Computed values

Formula & Space group & System & Method & Result \\
\hline
potassium hexafluoroprotactinate(V) & Fm$\bar{3}$m, #225 & window: 120 400 & PBEsol & wavenumber of the most intense Raman band in the 120–400 cm⁻¹ region 179 cm-1; scattering efficiency S of the strongest band at Raman shifts from 120 to 400 cm⁻¹ 30.1 10⁻⁹ per cm and steradian; total Raman dS/dΩ (non-LO modes, 120–400 cm⁻¹) 30.1 10⁻⁹ per cm and steradian; peak area of the strongest Raman mode in the 120–400 cm⁻¹ region normalized to the area of the entire spectrum 39 %; ω$_{max}$(Γ) without LO-TO splitting 603 cm-1 \\
Rh$_3$Be$_2$ & I4/mmm, #139 & - & r2SCAN & formation energy -0.5 eV per atom \\
Ta2O3F4 & P4/mbm & - & r2SCAN & crystal density 6.93 g cm⁻³; crystal binding energy relative to isolated atoms 6.37 eV per atom \\
BaSn4 & P6/mmm & - & r2SCAN, for the best-conducting or the mean polarisation & energy ħω_pl of the lowest plasma resonance (highest-conductivity or mean polarisation) 11.74 eV \\
NaBiS2 & Fd-3m & - & r2SCAN+rVV10 & highest hole effective mass in any crystal direction 1.84 mₑ; separation ΔE between the top valence band and the next lower band at the hole band edge 0.22 eV; smallest splitting between the lowest and next conduction bands near the conduction band minimum 0.11 eV; smallest energy separation to the next band among states near the valence band maximum 0.00 eV; largest effective mass of either carrier type along any direction 1.84 mₑ \\
PrPt$_4$B & P6/mmm, #191 & - & PBEsol & ω$_p$,min over all directions 2.70 eV; ħω_p (largest principal component) 5.42 eV; root-mean-square Fermi speed ⟨v_F²⟩^(1/2) 5.47 10⁵ m/s; ρλ product 19.9 10⁻¹⁶ Ω m²; resistivity–mean free path product along the most favorable axis 11.0 10⁻¹⁶ Ω m²; highest ρλ among the transport axes 33.5 10⁻¹⁶ Ω m² \\
Ba$_2$NiH$_6$ & C2/m, #12 & - & r2SCAN & cell volume per atom 15 Å³ per atom \\
K$_2$AgSb & Cmcm, #63 & - & HSE06 & formation energy -0.5 eV per atom \\
K$_2$SnAs$_2$ & Ibam, #72 & - & DD-r2SCANH with spin-orbit coupling & computed band-gap energy 2.2 eV \\
cubic Laves phase ScAl$_2$ & - & - & r2SCAN & r2SCAN square-wire resistivity ρ (w = 8 nm, T = 300 K) 32.1 μΩ·cm \\
zinc tin nitride & Pmc2$_1$, #26 & - & HSE06 & computed band-gap energy 1.4 eV \\
LaCuTe2 & P3m1 & - & r2SCAN+rVV10 & formation energy -1.1 eV per atom \\